Simulation summary

When an O vacancy near the a-HfO2/monolayer-WSe2 interface (1.5 Å from interface 2 in a-HfO2, coordinated by 3 Hf) is calculated with HISS (remark: one site in one model; one charge is only metastable; the same calculation in HSE06 missed its lab check), the thermodynamic charge transition level ε(+1/0) relative to the valence band maximum of monolayer WSe2 is 1.96 eV.